Computed values

| Formula | Symmetry | Case | Functional | Remark | Result |
|---|---|---|---|---|---|
| orthorhombic intermetallic TaMo (110) | Pmmm, orthorhombic | film 11.7 angstroms in thickness | r²SCAN | - | DOS within ~0.2 eV of E_F 0.701 states/eV per atom |
| cubic intermetallic CeHg | Pm3̄m, cubic | - | LDA | - | DOS within ~0.2 eV of E_F 5.536 states/eV per atom; average Fermi velocity 0.876 10⁵ m/s; degree of spin polarisation around E_F 74.85 %; largest local magnetic moment (spin contribution) 0.812 μ_B |
| trigonal intermetallic ScAu₂AgGa₂ | P3̄m1, trigonal | - | r2SCAN+SOC | - | DOS within ~0.2 eV of E_F 0.447 states/eV per atom |
| tetragonal intermetallic MgSc₂Mn | P4/mmm, tetragonal | - | LDA+SOC | - | DOS within ~0.2 eV of E_F 1.042 states/eV per atom; largest local magnetic moment (spin contribution) 0.888 μ_B; highest atom-resolved orbital moment m_L in absolute value 0.011 μ_B |
| Mo8Ru | I4/mmm | (110) surface, 19.8 Å film | HSE06 | - | DOS within ~0.2 eV of E_F 0.679 states/eV per atom |
| rhombohedral ScIn₂Se₄ (scandium indium selenide) | R3̄m, rhombohedral | two-dimensional (2D) nanosheet, 2-layer-thick film | LDA | - | DOS within ~0.2 eV of E_F 0.532 states/eV per atom |
| rhombohedral intermetallic BaLa₂Co | R3m, rhombohedral | - | vdW-DF-cx | - | DOS within ~0.2 eV of E_F 0.945 states/eV per atom; average Fermi velocity 2.897 10⁵ m/s |
| tetragonal LaCuAuGe₂ (lanthanum copper gold germanide) | I4̄m2, tetragonal | (100) slab, film 8.5 angstroms in thickness | TM | - | DOS within ~0.2 eV of E_F 0.449 states/eV per atom |
| PtAg5 | P4/mmm | (110) surface, 8.0 Å film | rMS-RPBEl | - | DOS within ~0.2 eV of E_F 0.366 states/eV per atom |
| tetragonal ordered TiTa₀.₅Nb₀.₅N₂ (100) | I4/mmm, tetragonal | film 4.3 angstroms in thickness | r²SCAN | - | DOS within ~0.2 eV of E_F 0.620 states/eV per atom |
| monoclinic intermetallic Zr₂Ni₇ (001) | C2/m, monoclinic | film 6.0 angstroms in thickness | r²SCAN | - | DOS within ~0.2 eV of E_F 1.382 states/eV per atom |
| Pd7Cu4In | P-1 | (001) surface, 6.6 Å film | WC | doubtful | DOS within ~0.2 eV of E_F 0.669 states/eV per atom |
| orthorhombic intermetallic La₂Ni₃ (110) | Cmce, orthorhombic | film 6.6 angstroms in thickness | GGA-PBEsol | - | DOS within ~0.2 eV of E_F 0.654 states/eV per atom |
| BiTeS2O | P4/nmm | (100) surface, 11.8 Å film | GGA-PBEsol | - | DOS within ~0.2 eV of E_F 0.246 states/eV per atom |
| cubic CaTcF₆ (calcium technetium fluoride) | Fm3̄m, cubic | (110) slab, film 8.8 angstroms in thickness | HSE06 | - | DOS within ~0.2 eV of E_F 0.654 states/eV per atom |
| monoclinic Hf₂NiSi₂ (hafnium nickel silicide) | C2/m, monoclinic | (010) slab, film 3.8 angstroms in thickness | r²SCAN | - | DOS within ~0.2 eV of E_F 0.630 states/eV per atom |
| trigonal intermetallic Ni₃AuInBi (112̄0) | P3m1, trigonal | film 8.8 angstroms in thickness | LDA | - | DOS within ~0.2 eV of E_F 0.719 states/eV per atom |
| rhombohedral intermetallic CaPd₃Au₂ (0001) | R3̄m, rhombohedral | film 14.0 angstroms in thickness | AM05 | - | DOS within ~0.2 eV of E_F 0.486 states/eV per atom |
| monoclinic TaPtSe₃Te | Cm, monoclinic | two-dimensional (2D) nanosheet, 4-layer-thick film | HSE06+D3(BJ) | - | DOS within ~0.2 eV of E_F 0.451 states/eV per atom |
| tetragonal intermetallic Nb₂Ru₃In (110) | P4/mmm, tetragonal | film 9.0 angstroms in thickness | BEEF-vdW | - | DOS within ~0.2 eV of E_F 0.546 states/eV per atom |
| monoclinic Cu₂SbTe₃ (010) | Cc, monoclinic | film 22.0 angstroms in thickness | mBEEF | - | DOS within ~0.2 eV of E_F 0.516 states/eV per atom |
| rhombohedral intermetallic Au₂InSn (112̄0) | R3m, rhombohedral | film 4.0 angstroms in thickness | GGA-PBEsol | doubtful | DOS within ~0.2 eV of E_F 0.442 states/eV per atom |
| monoclinic intermetallic SrCaAg (001) | C2/m, monoclinic | film 21.7 angstroms in thickness | PBEsol+D3(BJ) | - | DOS within ~0.2 eV of E_F 0.802 states/eV per atom |
| orthorhombic intermetallic Cu₅Sn (100) | Cmmm, orthorhombic | film 7.6 angstroms in thickness | r²SCAN | - | DOS within ~0.2 eV of E_F 0.310 states/eV per atom |